Calculations on ordered Sr₀.₅Ca₀.₅Br [R-3m] (+3% axial strain along [1-100] at fixed cross-section) with BLYP yield a lowest optical phonon at the zone centre (negative if imaginary) of 12.48 cm⁻¹.